Simulation summary

We ran transition-state theory on r²SCAN+rVV10 on (ethylcyclopentadienyl)(pyrrolyl)ruthenium adsorbed on a full inhibitor layer of acetic acid (bound by AcOH + OH* → C2H3O2* + H2O; 3.4 per nm²) on amorphous SiO₂ with 4.1 OH/nm² (1.45 nm² surface unit cell) (remark: not checked against measurements; one patch of a glass that a learned potential made; the slab has a lower form; with estimated vibrations) and found that its Arrhenius Ea for molecular desorption at 250 °C is 0.64 eV, its log10 of the attempt frequency for molecular desorption in s⁻¹ at 250 °C is 18.0, its 150 °C rate constant for desorption as the intact molecule, as log10(k/s⁻¹) is 10.3, its 250 °C rate constant for desorption as the intact molecule, as log10(k/s⁻¹) is 11.8 and its 350 °C rate constant for desorption as the intact molecule, as log10(k/s⁻¹) is 12.8.